| compound | symmetry | theory | result |
|---|---|---|---|
| InNbO4 | P2/c | HSE | calculated bandgap energy 4.81 eV |
| Ra3 S4 Sr1 | Cmmm | r2SCAN+rVV10 | me* 0.49 m0 |
| Al3 Co1 Sc1 | Pnma | r²SCAN | V/N 16.1 Å³ per atom |
| Ga1 Ge1 Ti2 | P2_1/m | r²SCAN | Im ε_inter at ħω = 0.5 eV 27; Im ε_inter at ħω = 0.75 eV 32; Im ε_inter at ħω = 1 eV 32; Im ε_inter at ħω = 1.25 eV 26; Im ε_inter at ħω = 1.5 eV 21; Im ε_inter at ħω = 2 eV 17 |
| Ba2 Sb1 Sn1 Te5 | Cmc2_1 | r2SCAN+rVV10 | average Ba Bader charge 1.42 e; average Sn Bader charge 0.68 e; average Sb Bader charge 0.60 e; average Te Bader charge -0.83 e |
| Co6 Ga5 Mg1 | Immm | r²SCAN | V/N 11.9 Å³ per atom |
| Pd1 Sb3 Sr1 | Pbcm | r2SCAN+rVV10 | average Sr Bader charge 1.37 e; average Pd Bader charge -0.47 e; average Sb Bader charge -0.30 e |
| Br1 Cl2 Cr1 K1 | P4/mmm | r2SCAN+U+rVV10 | colour parameter L* 15; CIE a* 0.00; CIELAB b* -18; colour coordinate C* (CIELAB) 18 |